Crystal	Case	Theory	Remark	Initial-state ΔBE(In 1s) vs. the In mean in the defect-free film [eV]	Initial-state In 1s core-level binding energy shift relative to the same atom in the defect-free structure [eV]
indium gallium oxide (amorphous, 1 In per 5 Ga)	In atom (bonded to 6 O; 2.95 Å from the defect) at interstitial H (charge +1; as a hydroxyl; nearest metals Ga at 2.3 Å, Ga at 2.5 Å, Ga at 2.7 Å, In at 2.9 Å and In at 3.1 Å)	r2SCAN	not checked against measurements; a learned potential made the glass; without the cell's charged background, about 0.2 eV higher per unit of positive charge; with the core hole its sign may differ	-0.43	0.30
amorphous In-Ga-Zn oxide (In:Ga:Zn = 3:2:1)	In atom (neighbours O at 2.05, 2.11, 2.11, 2.22 and 2.26 Å; nearest metal Ga at 2.91 Å; 2.28 Å from the defect) at an O vacancy (charge +2; the missing O was bonded to 1 In and 2 Ga; nearest metals In at 2.3 Å, Ga at 2.3 Å, Ga at 2.4 Å, In at 2.9 Å and In at 3.4 Å)	r2SCAN	not checked against measurements; a learned potential made the glass; includes a lasting rearrangement of the glass; without the cell's charged background, about 0.2 eV higher per unit of positive charge; with the core hole its sign may differ	0.56	0.61
non-crystalline In–Ga–Zn oxide with [In]:[Ga]:[Zn] = 2:1:3	In atom (bonded to 5 O and 1 H; to 6 O without the defect; 1.96 Å from the defect) at an O vacancy holding one H (charge +1; as H on metal; the missing O was bonded to 1 In, 1 Ga and 1 Zn; nearest metals Zn at 1.9 Å, In at 2.2 Å, In at 3.0 Å, Zn at 3.1 Å and Zn at 3.1 Å)	r2SCAN	not checked against measurements; a learned potential made the glass; includes a lasting rearrangement of the glass; without the cell's charged background, about 0.2 eV higher per unit of positive charge; with the core hole its sign may differ	0.32	0.26
indium gallium oxide (amorphous, 2 In per 1 Ga)	In atom (bonded to 5 O; to 6 O without the defect; 2.55 Å from the defect) at an O vacancy (charge +2; the missing O was bonded to 2 In and 1 Ga; nearest metals Ga at 2.0 Å, In at 2.3 Å, In at 2.6 Å, Ga at 2.9 Å and Ga at 3.7 Å)	r2SCAN	not checked against measurements; a learned potential made the glass; without the cell's charged background, about 0.2 eV higher per unit of positive charge; with the core hole its sign may differ	0.14	0.32
non-crystalline In–Ga–Zn oxide with [In]:[Ga]:[Zn] = 2:3:1	In atom (bonded to 6 O; 2.77 Å from the defect) at an O vacancy with one H 4.2 Å away (charge -1; as H on metal; the missing O was bonded to 2 In and 2 Ga; the metals nearest to the vacant site are In at 1.6 Å, Zn at 1.8 Å, Ga at 1.9 Å, Ga at 3.1 Å and Ga at 3.6 Å)	r2SCAN	not checked against measurements; a learned potential made the glass; it may ionize in a larger cell; metals trap two of the electrons, and in HSE06 such forms are almost never as stable as charge +1; without the cell's charged background, about 0.2 eV higher per unit of positive charge; with the core hole its sign may differ	0.05	0.16
amorphous In-Ga-Zn oxide (In:Ga:Zn = 1:1:2)	In atom (bonded to 5 O; 3.07 Å from the defect) at interstitial H (charge -1; as a hydroxyl; nearest metals Ga at 2.3 Å, Zn at 2.4 Å, In at 3.0 Å, Ga at 3.1 Å and In at 3.1 Å)	r2SCAN	not checked against measurements; a learned potential made the glass; it may ionize in a larger cell; metals trap two of the electrons, and in HSE06 such forms are almost never as stable as charge +1; without the cell's charged background, about 0.2 eV higher per unit of positive charge; with the core hole its sign may differ	-0.40	-0.10
indium zinc oxide (amorphous, 1 In per 5 Zn)	In atom (bonded to 5 O; to 4 O without the defect; 3.72 Å from the defect) at an O vacancy holding one H (charge -1; as H on metal; the missing O was bonded to 2 In and 2 Zn; nearest metals Zn at 1.8 Å, In at 2.3 Å, In at 2.4 Å, Zn at 2.7 Å and Zn at 3.6 Å)	r2SCAN	not checked against measurements; a learned potential made the glass; it may ionize in a larger cell; metals trap two of the electrons, and in HSE06 such forms are almost never as stable as charge +1; without the cell's charged background, about 0.2 eV higher per unit of positive charge; with the core hole its sign may differ	0.52	0.01
non-crystalline In–Ga–Zn oxide with [In]:[Ga]:[Zn] = 3:1:1	In atom (bonded to 5 O; 3.04 Å from the defect) at interstitial H (charge +1; as a hydroxyl; nearest metals Zn at 2.3 Å, In at 2.6 Å, In at 2.6 Å, In at 2.6 Å and In at 3.0 Å)	r2SCAN	not checked against measurements; a learned potential made the glass; the structure isn't a minimum in HSE06; includes a lasting rearrangement of the glass; without the cell's charged background, about 0.2 eV higher per unit of positive charge; with the core hole its sign may differ	0.22	-0.09
non-crystalline In–Ga–Zn oxide with [In]:[Ga]:[Zn] = 1:4:1	In atom (with a share of the trapped electrons; neighbours O at 2.11, 2.30, 2.44 and 2.55 Å; nearest metal Ga at 2.75 Å; 3.47 Å from the defect) at interstitial H (charge -1; as a hydroxyl; nearest metals Ga at 2.5 Å, Zn at 2.7 Å, In at 2.7 Å, Ga at 3.0 Å and In at 3.0 Å)	r2SCAN	not checked against measurements; a learned potential made the glass; it may ionize in a larger cell; metals trap two of the electrons, and in HSE06 such forms are almost never as stable as charge +1; includes a lasting rearrangement of the glass; without the cell's charged background, about 0.2 eV higher per unit of positive charge; with the core hole its sign may differ	-0.04	-0.43
amorphous In-Ga oxide (In:Ga = 1:2)	In atom (bonded to 6 O; 3.36 Å from the defect) at interstitial H (charge -1; as H on metal; nearest metals In at 1.8 Å, Ga at 1.9 Å, Ga at 2.6 Å, In at 2.7 Å and Ga at 3.2 Å)	r2SCAN	not checked against measurements; a learned potential made the glass; usually not the lowest form at this charge; without the cell's charged background, about 0.2 eV higher per unit of positive charge; with the core hole its sign may differ	0.20	0.02
non-crystalline In–Ga–Zn oxide with [In]:[Ga]:[Zn] = 4:1:1	In atom (bonded to 5 O and 1 H; to 5 O without the defect; 1.95 Å from the defect) at an O vacancy with one H 2.6 Å away (charge -1; as H on metal; the missing O was bonded to 3 In and 1 Zn; the metals nearest to the vacant site are Ga at 1.7 Å, In at 1.7 Å, In at 2.5 Å, In at 2.9 Å and Zn at 3.2 Å)	r2SCAN	not checked against measurements; a learned potential made the glass; metals trap two of the electrons, and in HSE06 such forms are almost never as stable as charge +1; without the cell's charged background, about 0.2 eV higher per unit of positive charge; with the core hole its sign may differ	0.14	0.22
amorphous InGaZnO₄ cooled from the melt at 3 K/ps	In atom (bonded to 6 O; to 7 O without the defect; 3.11 Å from the defect) at an O vacancy (charge 0; the missing O was bonded to 2 In and 1 Ga; nearest metals In at 1.4 Å, In at 2.3 Å, Ga at 2.4 Å, In at 3.1 Å and Zn at 3.2 Å)	r2SCAN	not checked against measurements; a learned potential made the glass; with the core hole its sign may differ	0.46	-0.02
non-crystalline In–Ga–Zn oxide with [In]:[Ga]:[Zn] = 10:1:1	In atom (bonded to 6 O; 2.64 Å from the defect) at interstitial H (charge +1; as a hydroxyl; nearest metals In at 2.4 Å, In at 2.6 Å, In at 2.7 Å, In at 2.8 Å and In at 3.1 Å)	r2SCAN	not checked against measurements; a learned potential made the glass; without the cell's charged background, about 0.2 eV higher per unit of positive charge; with the core hole its sign may differ	0.34	-0.06
non-crystalline In–Ga–Zn oxide with [In]:[Ga]:[Zn] = 2:1:2	In atom (bonded to 5 O; 3.11 Å from the defect) at interstitial H (charge +1; as a hydroxyl; nearest metals Zn at 2.5 Å, In at 2.6 Å, In at 2.7 Å, Zn at 2.9 Å and In at 3.1 Å)	r2SCAN	not checked against measurements; a learned potential made the glass; without the cell's charged background, about 0.2 eV higher per unit of positive charge; with the core hole its sign may differ	0.21	0.01
non-crystalline In–Ga–Zn oxide with [In]:[Ga]:[Zn] = 2:1:1	In atom (with a share of the trapped electrons; neighbours O at 2.10, 2.13, 2.25 and 2.35 Å; nearest metal Ga at 2.65 Å; 1.73 Å from the defect) at an O vacancy with one H 2.6 Å away (charge -1; as H on metal; the missing O was bonded to 1 In, 1 Ga and 2 Zn; the metals nearest to the vacant site are Ga at 1.6 Å, In at 1.7 Å, Zn at 2.2 Å, Zn at 2.3 Å and Zn at 3.6 Å)	r2SCAN	not checked against measurements; a learned potential made the glass; metals trap two of the electrons, and in HSE06 such forms are almost never as stable as charge +1; without the cell's charged background, about 0.2 eV higher per unit of positive charge; with the core hole its sign may differ	0.14	0.12
amorphous In-Zn oxide (In:Zn = 2:1)	In atom (bonded to 4 O and 1 H; to 5 O without the defect; 1.92 Å from the defect) at an O vacancy holding one H (charge -1; as H on metal; the missing O was bonded to 2 In and 2 Zn; nearest metals Zn at 1.8 Å, In at 1.8 Å, Zn at 2.3 Å, In at 2.3 Å and Zn at 3.3 Å)	r2SCAN	not checked against measurements; a learned potential made the glass; the structure isn't a minimum in HSE06; it may ionize in a larger cell; metals trap two of the electrons, and in HSE06 such forms are almost never as stable as charge +1; without the cell's charged background, about 0.2 eV higher per unit of positive charge; with the core hole its sign may differ	0.13	0.27